DFT results

compound; symmetry; case; method; remark; result
Ge6Si; C2/m; -; DFT-PBE; doubtful: the gap is so narrow that the bands may be crossed or inverted; calculated E_gap 0.05 eV
SnSeTe; -; arsenic dopant on a selenium site in a sheet, 14.3% As-doped; DFT (r2SCAN); doubtful; work function 5.05 eV
Al2HfMoO8; Cm; -; DFT (r2SCAN); -; conduction-band effective mass 2.00 m0
Si3CGe2; Imm2; -; DFT-PBE; -; density of electronic states g(E) within roughly 0.2 eV on either side of the Fermi level 0.083 states/eV per atom
HfTa4NbC6; P2/m; O substituting for C (site 1 of 4), 1 in 12; MACE-MPA-0 (machine-learned potential); -; substitution energy E_sub -1.95 eV
MgHg2Te3(100) surface; I-4m2; 4.6 Å thick film; DFT-PBEsol; -; E_vac − E_CBM 3.80 eV
TiW2B6; R-3m; neutral W-on-Ti antisite, 36-atom cell; DFT (r2SCAN); -; density of electronic states g(E) within roughly 0.4 eV on either side of the Fermi level 0.369 states/eV per atom
CsZnBP2O8; P-1; -; DFT (r2SCAN); doubtful: it includes the strain energy of another functional's geometry; E_f -2.36 eV/atom
ScAlN2; Cm; Mg substituting for Sc (site 3 of 3), 1 in 6; TPSS; -; "net spin magnetisation per cell 0.998 μ_B; maximum atom-resolved spin moment 0.311 μ_B"
TiIrO4; -; (100) film, ~10 Å slab cut parallel to the {110} planes of the tetragonal parent structure; DFT (r2SCAN); -; density of electronic states g(E) within roughly 0.2 eV on either side of the Fermi level 0.529 states/eV per atom
SiGeO4; P63mc; -; PBEsol0; doubtful: it includes the strain energy of another functional's geometry; mixing energy relative to SiO2 and GeO2 in the P63/mmc structure 3.014 meV/atom
AlB2N2P(100) surface; Imm2; 6.4 Å thick film; DFT (r2SCAN); doubtful: it includes the strain energy of another functional's geometry; specific surface energy 2.04 J m⁻²